Q: What does HISS give for a Cl–Sb defect pair (Cl_i–Sb_Si) in diamond cubic silicon (space group Fd-3m) (spin state with total moment 1 μB for defect charge +1 and 0 μB for defect charge 0, metastable form of the defect at charge +1) (remark: it has rearranged away from the named sites; one charge is never the lowest (negative U); the pair isn't bound at some charges; one vibration describes it poorly; such barriers missed their lab check, and real ones can be far lower)?
A: The Marcus capture barrier (hole capture at charge 0) is 0.30 eV.

Q: What does r²SCAN give for a Si vacancy defect in zinc-blende SiGe (space group F-43m) (ordered compound, not a random alloy, M_tot(q = -2) = 2 μB, M_tot(q = -3) = 1 μB) (remark: the spin is unsure; one charge would lose its carrier to a band; the carrier changes its orbital on the way; such barriers missed their lab check, and real ones can be far lower)?
A: The Marcus capture barrier (electron capture at charge -2) is 0.12 eV and the Marcus capture barrier (hole capture at charge -3) is 2.25 eV.

Task: estimate the DD-r2SCAN result for an As atom occupying a Hf lattice site in baddeleyite-type hafnium oxide (total spin moment of 0 μB in the -3 charge state and 1 μB in the -4 charge state) (remark: one charge is never the lowest (negative U); the same atoms are lower as another defect; a lower electronic state was found; it has rearranged away from the named sites; other motions may carry the capture; one vibration describes it poorly; the carrier changes its orbital on the way; the host also self-traps holes; from an extrapolated curve; such barriers missed their lab check, and real ones can be far lower).
Answer: Marcus capture barrier (hole capture at charge -4) 0.50 eV

Task: estimate the DD-r2SCAN result for an O vacancy defect in alpha-quartz silica (total spin moment of 0 μB in the +2 charge state and 1 μB in the +1 charge state) (remark: one charge is never the lowest (negative U); other motions may carry the capture; the carrier changes its orbital on the way; one vibration describes it poorly; such barriers missed their lab check, and real ones can be far lower).
Answer: Marcus capture barrier (electron capture at charge +2) 0.77 eV

Task: estimate the HSE result for a Mg atom occupying a Ga lattice site in monoclinic gallium oxide (on Ga bonded to 6 O at 2.00 Å on average, magnetization 2 μB per cell at charge +1 and 1 μB per cell at charge 0, not the lowest-energy form at charge 0) (remark: the carrier changes its orbital on the way; from an extrapolated curve; such barriers missed their lab check, and real ones can be far lower).
Answer: Marcus capture barrier (electron capture at charge +1) 1.68 eV

Q: What does HISS give for Si on the C site in 4H-silicon carbide (at the k site of C, total magnetic moment 1 μ_B for q = +1 and 0 μ_B for q = 0) (remark: such barriers missed their lab check, and real ones can be far lower)?
A: The Marcus capture barrier (hole capture at charge 0) is 0.00 eV.

Task: estimate the r²SCAN result for a Cr atom occupying an Al lattice site in α-alumina (space group R-3c) (total spin moment of 2 μB in the +1 charge state and 3 μB in the 0 charge state) (remark: such barriers missed their lab check, and real ones can be far lower).
Answer: Marcus capture barrier (hole capture at charge 0) 0.00 eV

Q: What does r²SCAN give for Zn on the Ga site in monoclinic IGZO (space group P2/m) (ordered cations, spin moment of 1 μB in the 0 charge state and 0 μB in the -1 charge state) (remark: from an extrapolated curve; such barriers missed their lab check, and real ones can be far lower)?
A: The Marcus capture barrier (electron capture at charge 0) is 0.86 eV, the classical capture barrier from the configuration-coordinate curves (hole capture at charge -1) is 0.02 eV and the Marcus capture barrier (hole capture at charge -1) is 0.02 eV.

Task: estimate the HSE result for a nitrogen–gallium divacancy (v_N–v_Ga) in α-gallium nitride (total spin moment of 2 μB in the +2 charge state and 1 μB in the +1 charge state) (remark: the carrier changes its orbital on the way; such barriers missed their lab check, and real ones can be far lower).
Answer: Marcus capture barrier (electron capture at charge +2) 1.67 eV, classical capture barrier from the configuration-coordinate curves (hole capture at charge +1) 0.08 eV and Marcus capture barrier (hole capture at charge +1) 0.03 eV

Task: estimate the DD-r2SCAN result for P on O's site in bixbyite In2O3 (space group Ia-3) (net spin 1 μB at charge +2 and 0 μB at charge +1) (remark: it has rearranged away from the named sites; one charge is never the lowest (negative U); the host also self-traps holes; such barriers missed their lab check, and real ones can be far lower).
Answer: Marcus capture barrier (hole capture at charge +1) 0.39 eV

Q: What does r²SCAN give for N on the Si site in β-silicon nitride (spin state with total moment 1 μB for defect charge 0 and 0 μB for defect charge -1, metastable form of the defect at charge -1) (remark: such barriers missed their lab check, and real ones can be far lower)?
A: The Marcus capture barrier (electron capture at charge 0) is 2.17 eV and the Marcus capture barrier (hole capture at charge -1) is 0.48 eV.

Q: What does r²SCAN give for the H interstitial in monoclinic HZO (space group Pc) (total spin moment of 0 μB in the +1 charge state and 1 μB in the 0 charge state) (remark: one charge is never the lowest (negative U); the host also self-traps holes; from an extrapolated curve; such barriers missed their lab check, and real ones can be far lower)?
A: The Marcus capture barrier (hole capture at charge 0) is 2.49 eV.

Task: estimate the HISS result for the Bi–vacancy pair (v_Ge–Bi_Ge) in α-germanium (total spin moment of 2 μB in the -1 charge state and 1 μB in the -2 charge state) (remark: the spin is unsure; such barriers missed their lab check, and real ones can be far lower).
Answer: Marcus capture barrier (electron capture at charge -1) 0.28 eV and Marcus capture barrier (hole capture at charge -2) 0.53 eV

Q: What does HISS give for interstitial Ir in zinc-blende GaAs (space group F-43m) (net spin 1 μB at charge +2 and 2 μB at charge +1) (remark: the spin is unsure; such barriers missed their lab check, and real ones can be far lower)?
A: The Marcus capture barrier (hole capture at charge +1) is 0.00 eV.

Task: estimate the HISS result for a Co atom occupying a Zr lattice site in monoclinic zirconia (space group P21/c) (total spin moment of 5 μB in the 0 charge state and 4 μB in the -1 charge state) (remark: such barriers missed their lab check, and real ones can be far lower).
Answer: Marcus capture barrier (electron capture at charge 0) 1.78 eV